Calculated properties

YbZn2As2 in #164 was studied in HISS (remark: doubtful), where its computed band-gap energy equals 0.9 eV.
Within HISS, the (11-20) facet of FeCo3 in #166 (7.4 Å thick) is found to have a computed band-gap energy of 0.0 eV.
Within HSE06, Ti4Au4Al3In in Imm2 is found to have a computed band-gap energy of 0.0 eV.
A (001) film of MoIrAl (~11 Å thick ({10-10} of the parent hexagonal lattice)) was studied in HSE06, where its computed band-gap energy equals 0.0 eV.